Computed values

Calculations on HfO2 (Pca2₁) doped with Ce at 6.25% of the cation sublattice (Hf30Ce2O64 SQS supercell, one configuration, matched to the polar phase's (001) plane at +2% biaxial strain, own lowest-energy orientation) with r2SCAN (remark: not checked against measurements) yield a pseudocubic short-axis length of 5.003 Å, an intermediate-length cell edge in the pseudocubic setting of 5.159 Å and a longest pseudocubic lattice constant of 5.374 Å.

With transition-state theory on r2SCAN+rVV10, we obtain for the reaction Ru(EtCp)2 → Ru(EtCp)* + EtCp* (Ru(EtCp)2 = bis(ethylcyclopentadienyl)ruthenium) at a full inhibitor layer of trichloro(propyl)silane (bound by Si(nPr)Cl3 → SiC3H7Cl2* + Cl*; 2.0 per nm²) on bare (111) face of copper (10 Pa gas pressure, 1.48 nm² cell) (remark: not checked against measurements; a surface atom is drawn up, over an unknown barrier; from a constrained structure, not a true saddle; the inhibitors move aside, over an unknown barrier; with estimated vibrations) a lg(A/s⁻¹) for the forward reaction of the adsorbed reactant, T = 250 °C of 13.9 and a log10 of the rate constant from the adsorbed state in s⁻¹ at 250 °C of -12.0.

Calculations on a Cd dopant on a Hf site (Cd_{Hf}) in ferroelectric orthorhombic HfO2 (atoms exchanged with reservoirs of the pure elements) with r2SCAN with HSE06 band edges (remark: not checked against measurements) yield a defect formation energy with EF halfway between the VBM and CBM of 7.38 eV and a stable charge state q at midgap EF of -2 e.

Calculations on the transition state for the gas-phase protolysis reaction MoO2Cl2 + H2O2 → MoO2(OOH)Cl + HCl (on the S = 0 spin surface) with ωB97X-D3(BJ) yield a r_Mo–Cl (breaking bond) of 2.69 Å, an order of the breaking molybdenum-chlorine bond from Mayer analysis of 0.50, a r_H–O (breaking bond) of 1.29 Å, an order of the breaking hydrogen-oxygen bond from Mayer analysis of 0.36, an incipient Mo–O bond distance of 2.09 Å and a MBO of the forming Mo–O bond of 0.73.

Calculations on Cl_O in amorphous In-Ga-Zn-O (In:Ga:Zn = 1:3:2) (where the host O had bonds of 1.89 Å to Ga and 1.99, 1.99 and 2.00 Å to Zn, Fermi level at the bottom of the conduction band, with respect to 1/2 Cl2 and 1/2 O2) with HSE06 (relaxed in HSE06) (remark: a learned potential made the glass; not checked against measurements; one site in one model; includes a lasting rearrangement of the glass) yield an E_form, charge state +1 of 2.11 eV.

With r2SCAN+rVV10, we obtain for the band of the Si-O stretch of OH bonded to Si (mixed with the motion of the slab's own bonds; the lower in wavenumber of 2 such; one mode per cell) on α-quartz SiO2(0001) with 9.7 geminal silanols per nm² (supercell cross-section 1.4 nm²) (remark: such values missed their lab check in r2SCAN+rVV10; less sure, as it couples to atoms that were held) a band position (harmonic approximation) of 905 cm⁻¹ and a harmonic band position after H → D exchange of 901 cm⁻¹.

With LAK on r2SCAN geometries, we obtain for an O atom (bonded to 3 Ga; 3.15 Å from the defect) at an O vacancy (charge 0; the missing O was bonded to 3 Ga; nearest metals Ga at 1.5 Å, Ga at 1.8 Å, Ga at 2.1 Å, Ga at 3.2 Å and Ga at 3.5 Å) in amorphous In-Ga-O with In:Ga = 1:5 (remark: such values missed their lab check; a learned potential made the glass) a ¹⁷O quadrupole coupling constant (C_Q) of 3.41 MHz.

With PBE0-D3(BJ), we obtain for the gas-phase reaction Ir(EtCp)(C2H4)2 + NH3 → Ir(NH2)(C2H4)2 + EtCpH a magnitude of the imaginary vibrational frequency at the first-order saddle point of 393 cm⁻¹, a length of the N-H bond being cleaved at the first-order saddle point of 1.706 Å, a length of the Ir-C bond being cleaved at the first-order saddle point of 3.269 Å, a dTS(C-H), forming bond of 1.168 Å and a dTS(Ir-N), forming bond of 2.048 Å.